First-principles data

| Crystal | Symmetry | Case | Theory | Remark | Result |
|---|---|---|---|---|---|
| Ni6BSi2 | P31m | - | optB88-vdW | - | DOS near EF (about ±0.4 eV) 0.473 states/eV per atom |
| Bi3Se4 | R-3m | P substituting for Se (6-fold site), 1 in 16 | PBEsol+D3(BJ) | - | DOS near EF (about ±0.4 eV) 0.320 states/eV per atom |
| Sn3Ge5 | Cm | neutral Sn vacancy (site 3 of 3), 32-atom cell | DFT-r2SCAN | - | DOS near EF (about ±0.4 eV) 0.162 states/eV per atom |
| TaWSSe3 | Cm | P substitutional on Se (PSe) (site 1 of 6), substitution level 1/12 | HSE06+D3(BJ) | - | DOS near EF (about ±0.4 eV) 0.245 states/eV per atom |
| Sc2Ru12P7 | P-6 | S substitutional on P (SP) (7-fold site), substitution level 1/14 | DFT-PBEsol | - | DOS near EF (about ±0.4 eV) 0.486 states/eV per atom |
| MgLa2Cu4Si3 | P-4m2 | Hg substituting for Mg, 1 in 4 | DFT-HSE06 | - | DOS near EF (about ±0.4 eV) 0.346 states/eV per atom |
| W3Ru3Pt2 | Pmmm | neutral Pt-on-W antisite (next to 4 Pt, 4 Ru and 4 W), 32-atom cell | DFT-r2SCAN | - | DOS near EF (about ±0.4 eV) 0.598 states/eV per atom |
| Nb5Cu4Si4 | I4/m | Ge substitutional on Si (GeSi), substitution level 1/12 | DFT-HSE06 | - | DOS near EF (about ±0.4 eV) 0.249 states/eV per atom |
| La5Ga2Sn | I4/mcm | neutral La vacancy (VLa) (14-fold site), supercell size: 32 atoms | r²SCAN+rVV10 | - | DOS near EF (about ±0.4 eV) 0.998 states/eV per atom |
| TiNbGaAl | Pmmm | Zr substituting for Ti, 1 in 8 | DFT-HSE06 | - | DOS near EF (about ±0.4 eV) 0.413 states/eV per atom |
| L12 FePt3 | Pm-3m | Sc substitutional on Pt (ScPt), x_Sc = 16.7% | r²SCAN+SOC | not the ground state | DOS near EF (about ±0.4 eV) 0.607 states/eV per atom; net spin magnetization integrated over the cell 7.428 μB; maximum spin magnetic moment on a single atom 3.237 μB; magnitude of the largest atomic orbital magnetic moment 0.091 μB |
| YNi2Al3 | P6/mmm | Si substitutional on Al (SiAl) (site 1 of 2), substitution level 1/18 | HISS | - | DOS near EF (about ±0.4 eV) 0.337 states/eV per atom |
| CoNbGe2 | P4/nmm | neutral Ge self-interstitial (Ge_i), supercell size: 32 atoms | HISS | - | DOS near EF (about ±0.4 eV) 0.344 states/eV per atom |
| L12 AuCu3 | Pm-3m | Ca substitutional on Au (CaAu), substitution level 1/8 | SG4 | - | DOS near EF (about ±0.4 eV) 0.308 states/eV per atom |
| MgLaNi2As2 | C2/m | Cd substitutional on Mg (CdMg), substitution level 1/4 | DFT-HSE06 | - | DOS near EF (about ±0.4 eV) 0.368 states/eV per atom |
| Sc3NiGa3Si2 | P31m | - | r²SCAN+SOC | - | DOS near EF (about ±0.4 eV) 0.418 states/eV per atom |